DFT results

LDA predicts that Ru3Si [Fm-3m] has a magnetic moment of 0.3 μB/atom.